DFT results

r2SCAN molecular dynamics gives the recoil ejection of S from the surface of reconstructed clean monoclinic HfO2(001) after replacing O with S at a density of 2.8 per nm² (outward normal impulse on an outermost sulfur atom bound to the surface via 2 hafnium neighbors, 1.06 nm² simulation cell at 0 K) (remark: not checked against measurements; from the kinematics of one elastic head-on hit from behind, so not a sputtering threshold) a lowest helium ion kinetic energy that can impart the threshold recoil of 21.3 eV, a lowest neon ion kinetic energy that can impart the threshold recoil of 8.85 eV, a lowest argon ion kinetic energy that can impart the threshold recoil of 8.50 eV, a lowest krypton ion kinetic energy that can impart the threshold recoil of 10.5 eV, a lowest xenon ion kinetic energy that can impart the threshold recoil of 13.3 eV and a minimum electron kinetic energy needed to reach the recoil threshold of 111 keV.